First-principles data

Task: estimate the r2SCAN+rVV10 result for SiH$_{3}$(NiPr$_{2}$)(ads) on TiN(111) with oxygen termination (1 ML, next nitrogen sites) and an H:O ratio of 1:3 in the terminating layer, H being bound to O (associative (non-dissociative) adsorption at 1.08 nm⁻²) (remark: an idealized termination).
Answer: deformation energy of the surface 0.10 eV, deformation energy of the adsorbate 0.21 eV, interaction energy of the deformed adsorbate and surface -1.26 eV and nonlocal dispersion term of the adsorption energy -0.59 eV

Task: estimate the HSE06 on r2SCAN geometries result for an O atom (bonded to 2 In and 1 Zn at 2.00 to 2.12 Å) in In-Ga-Zn oxide (amorphous, 2:1:1 metal atomic ratio) (defect-free, melt-quenched sample 5) (remark: such values missed their lab check; a learned potential made the glass).
Answer: quadrupole coupling C_Q of ¹⁷O 6.32 MHz

Task: estimate the r2SCAN+rVV10//rev-vdW-DF2 result for the CNC(CH₂)NC* fragmentation step giving CNCNC* + CH₂* on an Ni(111) slab (remark: the same calculation in rev-vdW-DF2 missed its lab check).
Answer: activation barrier from the adsorbed reactant 1.80 eV

Task: estimate the r2SCAN+rVV10 with PBEsol's Born charges and ε∞ result for NdInO$_{3}$ perovskite.
Answer: static dielectric constant (at 0 K) 20.9

Q: What does r2SCAN+rVV10//rev-vdW-DF2 give for splitting of adsorbed cyclo[CH(SiI$_{2}$)CHCHCHCH] into adsorbed Cp and adsorbed SiI$_{2}$ on the Si-terminated (111) facet of NiSi$_{2}$ (remark: the same calculation in rev-vdW-DF2 missed its lab check; a reactant or product has no intact minimum)?
A: The activation barrier from the adsorbed reactant is 1.60 eV.

Q: What does r2SCAN give for Sr-doped polar orthorhombic HfO$_{2}$ (Pca2₁) with Sr on 3.12% of cation sites and charge-compensating vacancies on 1.56% of O sites ((001) thin film under +1% epitaxial strain, equal biaxial, one Hf$_{31}$SrO$_{63}$ SQS supercell, single-domain, Cartesian 1 along the longest lattice vector of the polar cell, 3 along +P with fluorite as the zero of polarization) (remark: not checked against measurements)?
A: The elastic constant C44 is 89 GPa, the elastic constant C55 is 74 GPa and the elastic constant C66 is 112 GPa.

Q: What does optB88-vdW on rev-vdW-DF2 geometries give for an ordered monolayer of the phosphonic acid C6H6F9O3P (R-PO(OH)2 → RPO3H* + ½ H2, R = 1H,1H,2H,2H-perfluorohexyl) on clean Mo(110) (3.58 molecules/nm², 1 per cell) (remark: this kind of calculation missed its lab check; such changes were mostly too negative; noisy by about 0.05 eV)?
A: The change in work function on coating is -0.15 eV.

Q: What does HSE06 on r2SCAN geometries give for an In atom (bonded to 5 O; 3.53 Å from the defect) at interstitial H (charge +1; as a hydroxyl; nearest metals Ga at 2.5 Å, Zn at 2.6 Å, In at 2.7 Å, In at 2.9 Å and In at 3.1 Å) in In-Ga-Zn oxide (amorphous, 3:1:1 metal atomic ratio) (remark: such values missed their lab check, which had only other elements; a learned potential made the glass)?
A: The quadrupole coupling C_Q of ¹¹⁵In is -302 MHz.

Task: estimate the r2SCAN result for a substitutional P impurity at the O site in cubic Sc$_{2}$O$_{3}$ (space group #206).
Answer: distance from the P atom to its nearest neighbour, O (charge +5) 1.59 Å, displacement of the P atom from the lattice site (charge +5) 2.16 Å, distance from the P atom to its nearest neighbour, O (charge +3) 1.66 Å, displacement of the P atom from the lattice site (charge +3) 1.80 Å, distance from the P atom to its nearest neighbour, O (charge +1) 1.75 Å and displacement of the P atom from the lattice site (charge +1) 0.89 Å

Q: What does LAK on r2SCAN geometries give for an H atom (nearest O at 0.995 and 2.49 Å; its O has Zn at 1.89 Å (which has 4 O), Ga at 2.03 Å (5 O), Ga at 2.29 Å (5 O)) at interstitial H (charge 0; as a hydroxyl; nearest metals Ga at 2.1 Å, Ga at 2.4 Å, Zn at 2.4 Å, Ga at 2.6 Å and Ga at 3.3 Å) in In-Ga-Zn oxide (amorphous, 1:4:1 metal atomic ratio) (remark: a learned potential made the glass; it may ionize in a larger cell; this form is never the stable one in HSE06)?
A: The net s spin on the atom (in its PAW sphere) is -0.003 electrons.

Q: What does PBEsol ΔSCF on r2SCAN+rVV10 geometries give for a surface Al atom (bonded to 3 O, and to O of the adsorbate; 0.4 Å above the adsorbate-free surface's top heavy atom) beside adsorbed atomic O on pristine (0001) facet of α-phase Al$_{2}$O$_{3}$ (coverage 0.73 × 10¹⁴ cm⁻²)?
A: The core-level Al 2p3/2 binding-energy shift (relative to the substrate's own line) is 0.31 eV.

Q: What does scalar-relativistic CCSD(T) give for a pair of neutral Mg and La atoms in vacuum (lowest potential curve found, separated-atom asymptote set to zero) (remark: not checked against measurements; less sure, as one determinant describes the pair poorly)?
A: The interaction energy (2.4 Å apart) is 1.318 eV.

Q: What does dielectric-dependent range-separated hybrid r2SCAN give for interstitial H inside the layer in free-standing monolayer 1T-ZrS2 (remark: the same atoms are lower as another defect; such values missed their lab check)?
A: The transition level above valence band (+1/-1) is 1.71 eV, the transition level below conduction band (+1/-1) is 1.15 eV and the transition level relative to the vacuum level (+1/-1) is -5.80 eV.

Task: estimate the rev-vdW-DF2 result for atomic H adsorbed on Ir(111) precovered with 1.9 (EtCp) per nm² (1.61 nm² cell) (remark: this method missed its lab check on clean surfaces; the clean surface's cell may differ in width).
Answer: change in adsorption energy from the clean surface (positive if weaker) 0.14 eV

Task: estimate the TASK on r2SCAN geometries result for InGaZnO$_{4}$ (space group R3m) doped with 3.1×10²¹ cm⁻³ Sn on 25% of the Ga sites (crystal with separate Ga and Zn layers, neutral dopants in a periodic supercell, undoped r2SCAN lattice parameters, without SOC) (remark: not checked against measurements).
Answer: Fermi level above the conduction band edge (undoped host with as many electrons in jellium) 1.933 eV

Q: What does ωB97M-V without VV10//ωB97X-D3(BJ) give for gaseous Ga(CH2tBu)Cl2 (name: dichloro(neopentyl)gallium)?
A: The dipole moment is 3.36 D.

Task: estimate the CCSD(T)//ωB97X-D3(BJ) result for the gas-phase ion-pair formation e⁻ + ZrMe4 → ZrMe3⁺ + CH3⁻ + e⁻ (remark: not checked against measurements).
Answer: thermochemical threshold energy at 0 K 9.50 eV

Task: estimate the optB88-vdW//r2SCAN+rVV10 result for HfCl4 adsorbed on a full inhibitor layer of aniline (bound by aniline + OH* → C6H6N* + H2O; 4.3 per nm²), less one molecule per cell, on amorphous InGaZnO$_{4}$ with 6.9 OH/nm² (1.16 nm² periodic slab model) (remark: not checked against measurements; includes a rearrangement of the surface; one patch of a glass that a learned potential made; the slab has a lower form).
Answer: molecular adsorption energy (negative if bound) -1.32 eV

Task: estimate the a collision-limit estimate on r2SCAN-D4//PBE0-D3(BJ) result for the gas-phase reaction GaCl(OH)2 → GaCl(OH) + OH (remark: not checked against measurements).
Answer: log10 of an upper bound on the high-pressure rate constant in s⁻¹ (200 °C) -26.1, log10 of an upper bound on the high-pressure rate constant in s⁻¹ (300 °C) -18.4 and log10 of an upper bound on the high-pressure rate constant in s⁻¹ (400 °C) -12.9

Q: What does optB86b-vdW give for a stack of α-In2Se3-type In2S3 (fourfold side down), α-In2Se3-type In2S3 (fourfold side up) and α-In2Se3-type In2S3 (fourfold side down) (bottom to top) in AbBcA BcAaB AbBcA stacking (stacking notation starts at the bottom, capitals mark anions) (remark: not checked against measurements)?
A: The lattice constant (fixed at the lone layer's) is 3.882 Å, the interlayer binding energy (per interface) is 19.47 meV/Å², the electrostatic potential step (vacuum above minus below) is -1449.9 mV and the out-of-plane 2D polarization (positive upward) is -12.838 pC/m.

Q: What does transition-state theory with Eckart tunneling on ωB97M-V//ωB97X-D3(BJ) give for the gas-phase reaction CH3C(O)OH + Si(NH2)4 → NH3 + Si(NH2)3(OC(O)(CH3)) (second reactant: a molecular model of an amino group; surface modeled: silicon nitride) (remark: not checked against measurements; overstated, as the saddle lies below the reactants)?
A: The log10 of the rate constant in cm³ molecule⁻¹ s⁻¹ (100 °C, high-pressure limit) is -12.9, the log10 of the rate constant in cm³ molecule⁻¹ s⁻¹ (200 °C, high-pressure limit) is -13.3, the log10 of the rate constant in cm³ molecule⁻¹ s⁻¹ (300 °C, high-pressure limit) is -13.6 and the log10 of the rate constant in cm³ molecule⁻¹ s⁻¹ (400 °C, high-pressure limit) is -13.8.

Q: What does HSE06 on r2SCAN+rVV10 geometries give for 4 ML MoS$_{2}$ with layer sequence (AbA)(BcB)(AbA)(BaB) (stacking notation starts at the bottom, capitals mark anions) (remark: not checked against measurements)?
A: The mean electrostatic potential at layer 2's atoms minus layer 1's (from the bottom) is -42.4 mV, the mean electrostatic potential at layer 3's atoms minus layer 2's (from the bottom) is 49.7 mV and the mean electrostatic potential at layer 4's atoms minus layer 3's (from the bottom) is -6.7 mV.

Q: What does scalar-relativistic r2SCAN give for a pair of neutral B and I atoms in vacuum (best candidate found for the electronic ground state) (remark: the basis may hold a barely bound electron too tightly)?
A: The energy of the next electron configuration found above the lowest (0.15 Å apart) is 0.63 eV.

Task: estimate the r2SCAN result for AuAl$_{2}$ (space group #225) (cubic fluorite phase, [100] tensile loading, zero lateral and shear stresses) (remark: not checked against measurements; in r2SCAN an instability sets in before the peak).
Answer: engineering tensile strain at the peak stress 35 %